Simulation summary

We ran SevenNet-l3i5 (machine-learned potential) on FeNi4Zn3 (P4/mmm, No. 123) ((001) biaxial strain, ε = +1%) and found that its strain energy is 0.616 meV/atom and its mean in-plane stress σ_∥ (positive = tensile) is 0.796 GPa. When Pt5Cu2Al7 (Cmmm, No. 65) ((001) biaxial strain, ε = -2.4%) is calculated with r2SCAN meta-GGA (remark: doubtful), the strain energy is 10.05 meV/atom. We ran PET-OMat-S (machine-learned potential) on La6GeTe3S2 (C2/m, No. 12) (ε_[010] = +2.4%, uniaxial) and found that its strain energy is 2.945 meV/atom and its uniaxial stress (tension positive) is 1.302 GPa. We ran PET-OMat-S (machine-learned potential) on K2NiF4-type Ca2GeO4 (+1.5% biaxial strain parallel to (001), zero out-of-plane strain) and found that its strain energy is 4.557 meV/atom and its mean in-plane stress σ_∥ (positive = tensile) is 3.874 GPa.